thorium zirconium molybdenum antimonide Th₄Zr₃MoSb₄ (space group C2/m, monoclinic) / r2SCAN / net magnetic moment μ 0.0 μB/atom
NdCrO₃ (neodymium orthochromite) (space group Pnma, orthorhombic), (1 2 1) facet / r2SCAN+U / E_surf 1.6 J/m²
intermetallic TiAg₅Hg (space group P4mm, tetragonal) / r2SCAN / mean atomic volume 18 Å³ per atom
2H-barium manganese trioxide (space group P6₃/mmc, hexagonal), double counting: following, bands: pbesol, kelvin: 600 / PBEsol+DMFT at 600 K with no U on the anions, paramagnetic / DMFT bandgap Eg in the PM phase 0.9 eV / max. long-lived local moment mz (DMFT, PM phase) 2.74 μB / largest unscreened (instantaneous) local moment along one axis within DMFT 3.01 μB
Ti₄ON₄ (space group I4/m, tetragonal) / a learned potential, at 300 K with vibrations, on a structure that the potential relaxed and DFT didn't / MLIP atomic volume at 300 K with phonon contributions 10.05 Å³ per atom
scandium titanium nitride Sc₄TiN₄ (space group I4/m, tetragonal) / r2SCAN / net magnetic moment μ 0.0 μB/atom
sodium nickel bromide Na₂NiBr₄ (space group Pbam, orthorhombic) / r2SCAN / mean atomic volume 25 Å³ per atom
intermetallic HfCuAg₂ (space group P4, tetragonal) / r2SCAN / mean atomic volume 17 Å³ per atom